According to HSE06 on r²SCAN geometries, a Ga atom (bonded to 4 O; 3.83 Å from the defect) at interstitial H (charge -1; as H on metal; nearest metals Ga at 1.8 Å, In at 2.0 Å, Ga at 2.9 Å, In at 2.9 Å and In at 3.0 Å) in a-InGaZnO4 (remark: such values missed their lab check; a learned potential made the glass; usually not the lowest form at this charge) has a ⁷¹Ga quadrupole coupling constant (C_Q) of 14.3 MHz.